First-principles data

β-gallium oxide, (Li(i) + Li(Ga)) complex, charge -1, on the Ga site with 6 O at 1.94 to 2.08 Å, atom: Li with 6 O at 1.83 to 2.37 Å and 1 Li at 2.16 Å, part of the defect
functional: r2SCAN ΔSCF
remark: such values missed their lab check, which had only other elements
Li 1s BE shift referenced to the lithium-on-gallium defect with charge -2: 0.79 eV
initial-state component of the Li 1s XPS chemical shift, referenced to lithium substituting for gallium in the -2 charge state: 0.93 eV
final-state contribution to the Li 1s core-level shift relative to Li on the Ga site in charge state -2: -0.14 eV